Simulation summary

At the r2SCAN+rVV10 level, HF-covered Ge(100), 3.1 molecules/nm² adsorbed on the clean p(2×2) buckled-dimer reconstruction (1.28 nm² cell) (remark: from a provisional projection) shows a mean ICOHP of the intact back bonds to Ge before the modification (surface Ge bonded to 1 F of the added atoms) of -4.59 eV and a mean ICOHP of the intact back bonds to Ge after the modification (surface Ge bonded to 1 F of the added atoms) of -5.14 eV.